DFT results

Task: estimate the r2SCAN+rVV10 result for monoclinic Rb₂BaSnTe₄ (P2₁/c, no. 14) (temperature: 300).
Answer: lattice thermal conductivity in its best direction at 300 K by the Boltzmann equation in r2SCAN 0.30 W/(m K), mean lattice thermal conductivity with one isotope of each element at 300 K by the Boltzmann equation in r2SCAN 0.27 W/(m K), share of the heat-carrying phonons' scattering that is by four-phonon collisions at 300 K by the Boltzmann equation in r2SCAN 18.7 %, free path beyond which half of the heat is carried at 300 K by the Boltzmann equation in r2SCAN 6.7 nm, lattice thermal conductivity along a at 300 K by the Boltzmann equation in r2SCAN 0.30 W/(m K) and lattice thermal conductivity along b at 300 K by the Boltzmann equation in r2SCAN 0.24 W/(m K)

Task: estimate the r²SCAN result for tetragonal Pd₅TlAs (P4/mmm, no. 123).
Answer: volume 16.5 Å³/atom

Q: What does r²SCAN give for trigonal BaMgMn₂O₆ (P-31m, no. 162)?
A: The volume is 13.4 Å³/atom.

Task: estimate the Boltzmann equation in r2SCAN+rVV10 result for orthorhombic Cs₂BiSb (P2₁2₁2₁, no. 19) (temperature: 300).
Answer: mean lattice thermal conductivity in r2SCAN with dispersion forces at 300 K 0.23 W/(m K), lattice thermal conductivity in its worst direction at 300 K by the Boltzmann equation in r2SCAN 0.18 W/(m K), ratio of the best direction's lattice thermal conductivity to the worst's at 300 K by the Boltzmann equation in r2SCAN 1.71, mean width of the phonons, as a share of their frequency, at 300 K by the Boltzmann equation in r2SCAN 5.00 % and share of the lattice thermal conductivity that is tunnelling between modes at 300 K by the Boltzmann equation in r2SCAN 34.00 %